DFT results

We ran r2SCAN+U shifted to the HSE06 gap on Mg3VO4 (P2/c) and found that its energy at which direct absorption first reaches 1 per micrometre is 4.76 eV, its calculated absorption edge offset above E_g is 1.38 eV, its energy at which direct absorption first reaches 10 per micrometre is 5.13 eV, its direct absorption coefficient at 589 nm is 0.00 per μm and its ideal PCE at 0.5 μm absorber thickness (direct transitions only) is 0.1 %.
We ran r2SCAN shifted to the HSE06 gap on K₃Ag₃ZnF₈ (potassium silver zinc fluoride) (R3̄m, #166) and found that its energy at which direct absorption first reaches 1 per micrometre is 4.64 eV, its calculated absorption edge offset above E_g is 0.72 eV, its energy at which direct absorption first reaches 10 per micrometre is 6.81 eV, its direct absorption coefficient at 589 nm is 0.00 per μm and its ideal PCE at 0.5 μm absorber thickness (direct transitions only) is 0.0 %.
We ran r2SCAN+rVV10 shifted to the HSE06 gap on LiLuCl₄ (lithium lutetium chloride) (P2/c, #13) and found that its energy at which direct absorption first reaches 1 per micrometre is 6.38 eV, its calculated absorption edge offset above E_g is 0.23 eV, its energy at which direct absorption first reaches 10 per micrometre is 6.70 eV, its direct absorption coefficient at 589 nm is 0.00 per μm and its ideal PCE at 0.5 μm absorber thickness (direct transitions only) is 0.0 %.
When Y3GaS6 (Cmc21) is calculated with r2SCAN shifted to the HSE06 gap, the energy at which direct absorption first reaches 1 per micrometre is 3.34 eV, the calculated absorption edge offset above E_g is 0.25 eV, the energy at which direct absorption first reaches 10 per micrometre is 3.90 eV, the direct absorption coefficient at 589 nm is 0.00 per μm and the ideal PCE at 0.5 μm absorber thickness (direct transitions only) is 2.1 %.
We ran r2SCAN+U shifted to the HSE06 gap on FeVMoO₇ (iron vanadium molybdenum oxide) (P1̄, #2) and found that its energy at which direct absorption first reaches 1 per micrometre is 3.77 eV, its calculated absorption edge offset above E_g is 0.07 eV, its energy at which direct absorption first reaches 10 per micrometre is 4.03 eV, its direct absorption coefficient at 589 nm is 0.00 per μm and its ideal PCE at 0.5 μm absorber thickness (direct transitions only) is 0.3 %.
We ran r2SCAN+rVV10 shifted to the HSE06 gap on C18H48Si4Sn (R3) and found that its energy at which direct absorption first reaches 1 per micrometre is 5.50 eV, its calculated absorption edge offset above E_g is 0.12 eV, its energy at which direct absorption first reaches 10 per micrometre is 5.74 eV, its direct absorption coefficient at 589 nm is 0.00 per μm and its ideal PCE at 0.5 μm absorber thickness (direct transitions only) is 0.0 %.
When Li₄BiGaO₆ (lithium bismuth gallium oxide) (C2, #5) is calculated with r2SCAN shifted to the HSE06 gap, the energy at which direct absorption first reaches 1 per micrometre is 3.94 eV, the calculated absorption edge offset above E_g is 0.18 eV, the energy at which direct absorption first reaches 10 per micrometre is 4.31 eV, the direct absorption coefficient at 589 nm is 0.00 per μm and the ideal PCE at 0.5 μm absorber thickness (direct transitions only) is 0.1 %.
We ran r2SCAN shifted to the HSE06 gap on FrCuF₄ (francium copper fluoride) (P4/mbm, #127) and found that its energy at which direct absorption first reaches 1 per micrometre is 3.81 eV, its calculated absorption edge offset above E_g is 0.13 eV, its energy at which direct absorption first reaches 10 per micrometre is 3.81 eV, its direct absorption coefficient at 589 nm is 0.00 per μm and its ideal PCE at 0.5 μm absorber thickness (direct transitions only) is 0.2 %.
We ran r2SCAN shifted to the HSE06 gap on strontium tetraborate (Pmn2₁, #31) and found that its energy at which direct absorption first reaches 1 per micrometre is 9.63 eV, its calculated absorption edge offset above E_g is 0.41 eV, its energy at which direct absorption first reaches 10 per micrometre is 9.79 eV, its direct absorption coefficient at 589 nm is 0.00 per μm and its ideal PCE at 0.5 μm absorber thickness (direct transitions only) is 0.0 %.
When YSb₅O₁₂ (R3̄m, #166) is calculated with r2SCAN shifted to the HSE06 gap, the energy at which direct absorption first reaches 1 per micrometre is 4.93 eV, the calculated absorption edge offset above E_g is 0.26 eV, the energy at which direct absorption first reaches 10 per micrometre is 4.93 eV, the direct absorption coefficient at 589 nm is 0.00 per μm and the ideal PCE at 0.5 μm absorber thickness (direct transitions only) is 0.0 %.
When Mn₅VCl₁₂ (manganese vanadium chloride) (C2/m, #12) is calculated with r2SCAN+U+rVV10 shifted to the HSE06 gap, the energy at which direct absorption first reaches 1 per micrometre is 4.12 eV, the calculated absorption edge offset above E_g is 0.52 eV, the energy at which direct absorption first reaches 10 per micrometre is 6.58 eV, the direct absorption coefficient at 589 nm is 0.00 per μm and the ideal PCE at 0.5 μm absorber thickness (direct transitions only) is 0.0 %.
When KSnIO₆ (P312, #149) is calculated with r2SCAN shifted to the HSE06 gap, the energy at which direct absorption first reaches 1 per micrometre is 5.04 eV, the calculated absorption edge offset above E_g is 0.81 eV, the energy at which direct absorption first reaches 10 per micrometre is 5.30 eV, the direct absorption coefficient at 589 nm is 0.00 per μm and the ideal PCE at 0.5 μm absorber thickness (direct transitions only) is 0.0 %.
When TlCaP₃O₉ (P6̄c2, #188) is calculated with r2SCAN shifted to the HSE06 gap, the energy at which direct absorption first reaches 1 per micrometre is 5.94 eV, the calculated absorption edge offset above E_g is 0.27 eV, the energy at which direct absorption first reaches 10 per micrometre is 6.01 eV, the direct absorption coefficient at 589 nm is 0.00 per μm and the ideal PCE at 0.5 μm absorber thickness (direct transitions only) is 0.0 %.
We ran r2SCAN+rVV10 shifted to the HSE06 gap on Rb6I3Br2Cl (C2/m) and found that its energy at which direct absorption first reaches 1 per micrometre is 4.92 eV, its calculated absorption edge offset above E_g is 0.05 eV, its energy at which direct absorption first reaches 10 per micrometre is 6.00 eV, its direct absorption coefficient at 589 nm is 0.00 per μm and its ideal PCE at 0.5 μm absorber thickness (direct transitions only) is 0.0 %.
We ran r2SCAN shifted to the HSE06 gap on CaPuGe2O7 (C2) and found that its energy at which direct absorption first reaches 1 per micrometre is 3.47 eV, its calculated absorption edge offset above E_g is 0.05 eV, its energy at which direct absorption first reaches 10 per micrometre is 5.60 eV, its direct absorption coefficient at 589 nm is 0.00 per μm and its ideal PCE at 0.5 μm absorber thickness (direct transitions only) is 0.9 %.
We ran r2SCAN shifted to the HSE06 gap with spin–orbit coupling on CsPb₂IF₄ (P4/mmm, #123) and found that its energy at which direct absorption first reaches 1 per micrometre is 3.00 eV, its calculated absorption edge offset above E_g is 0.21 eV, its energy at which direct absorption first reaches 10 per micrometre is 3.94 eV, its direct absorption coefficient at 589 nm is 0.00 per μm and its ideal PCE at 0.5 μm absorber thickness (direct transitions only) is 4.2 %.
We ran r2SCAN shifted to the HSE06 gap on Li₃AgCl₄ (lithium silver chloride) (Pmn2₁, #31) and found that its energy at which direct absorption first reaches 1 per micrometre is 5.32 eV, its calculated absorption edge offset above E_g is 0.13 eV, its energy at which direct absorption first reaches 10 per micrometre is 6.35 eV, its direct absorption coefficient at 589 nm is 0.00 per μm and its ideal PCE at 0.5 μm absorber thickness (direct transitions only) is 0.0 %.
When K₂FeF₅·H₂O (C2/c, #15) is calculated with r2SCAN+U shifted to the HSE06 gap, the energy at which direct absorption first reaches 1 per micrometre is 5.52 eV, the calculated absorption edge offset above E_g is 0.39 eV, the energy at which direct absorption first reaches 10 per micrometre is 6.38 eV, the direct absorption coefficient at 589 nm is 0.00 per μm and the ideal PCE at 0.5 μm absorber thickness (direct transitions only) is 0.0 %.
When lithium niobate (Pnma, #62) is calculated with r2SCAN shifted to the HSE06 gap, the energy at which direct absorption first reaches 1 per micrometre is 4.02 eV, the calculated absorption edge offset above E_g is 0.10 eV, the energy at which direct absorption first reaches 10 per micrometre is 4.14 eV, the direct absorption coefficient at 589 nm is 0.00 per μm and the ideal PCE at 0.5 μm absorber thickness (direct transitions only) is 0.0 %.
We ran r2SCAN shifted to the HSE06 gap on RbHgScF6 (P312) and found that its energy at which direct absorption first reaches 1 per micrometre is 5.81 eV, its calculated absorption edge offset above E_g is 0.40 eV, its energy at which direct absorption first reaches 10 per micrometre is 6.84 eV, its direct absorption coefficient at 589 nm is 0.00 per μm and its ideal PCE at 0.5 μm absorber thickness (direct transitions only) is 0.0 %.
We ran r2SCAN shifted to the HSE06 gap on Cu₃ZnV₄O₁₄ (copper zinc vanadium oxide) (P1, #1) and found that its energy at which direct absorption first reaches 1 per micrometre is 3.66 eV, its calculated absorption edge offset above E_g is 0.32 eV, its energy at which direct absorption first reaches 10 per micrometre is 3.82 eV, its direct absorption coefficient at 589 nm is 0.00 per μm and its ideal PCE at 0.5 μm absorber thickness (direct transitions only) is 0.6 %.
When Cs2Rb3TlBr6 (C2/m) is calculated with r2SCAN+rVV10 shifted to the HSE06 gap, the energy at which direct absorption first reaches 1 per micrometre is 4.83 eV, the calculated absorption edge offset above E_g is 0.05 eV, the energy at which direct absorption first reaches 10 per micrometre is 5.35 eV, the direct absorption coefficient at 589 nm is 0.00 per μm and the ideal PCE at 0.5 μm absorber thickness (direct transitions only) is 0.0 %.
When Li₂BaTcCl₈ (lithium barium technetium chloride) (P1̄, #2) is calculated with r2SCAN+rVV10 shifted to the HSE06 gap, the energy at which direct absorption first reaches 1 per micrometre is 3.03 eV, the calculated absorption edge offset above E_g is 0.04 eV, the energy at which direct absorption first reaches 10 per micrometre is 3.88 eV, the direct absorption coefficient at 589 nm is 0.00 per μm and the ideal PCE at 0.5 μm absorber thickness (direct transitions only) is 4.0 %.
We ran r2SCAN shifted to the HSE06 gap on lanthanum dicyanamide (Cmcm, #63) and found that its energy at which direct absorption first reaches 1 per micrometre is 5.21 eV, its calculated absorption edge offset above E_g is 0.19 eV, its energy at which direct absorption first reaches 10 per micrometre is 5.38 eV, its direct absorption coefficient at 589 nm is 0.00 per μm and its ideal PCE at 0.5 μm absorber thickness (direct transitions only) is 0.0 %.